DFT results

Crystal, Space group, System, Theory, Remark, Calculated minimum direct band gap [eV]
C2H4N4, #14, -, HSE06+D3(BJ), -, 6.145
CdLaCsCl6, #149, -, r²SCAN0, -, 6.657
LaTlSeTe, P-6m2, -1.6% biaxial strain in the (0001) plane, DFT (r2SCAN), -, 2.356
ZnSnSeTe, P3m1, on the lattice of CdSnSeTe, HSEsol, -, 0.434
ZnIn3AsTe4, P1, -, DFT (r2SCAN), -, 1.026
GeSi5, #21, under biaxial strain of -1.5% in the (001) plane, PBE0, -, 1.675
BiKN2, #227, in the KTaN2 lattice, hybrid DFT (HSE06), -, 0.494
HfSTe, #216, -, PBEsol0, -, 0.790
CH5NO2, #7, 4 GPa, rVV10, -, 3.913
C4H8N10O8, P-1, "+3% biaxial strain in the (001) plane, other dimensions held", HSE06+D3(BJ), -, 3.842
GeSe3, #11, -, hybrid DFT (HSE06), doubtful, 0.439
InCuSi2O6, #146, -, hybrid DFT (HSE06), -, 2.349